PET-MAD-S 1.6 (machine-learned potential) gives a neutral S vacancy in Cd2SSe (P3m1) (36-atom cell, from the pure elements) a formation enthalpy of 3.0 eV.

vdW-DF-C09 predicts that a neutral O vacancy (2-fold site) in Cs3As5O9 (P31m) (34-atom cell, from the pure elements) (remark: doubtful: it includes the strain energy of another functional's geometry) has a formation enthalpy of 3.3 eV.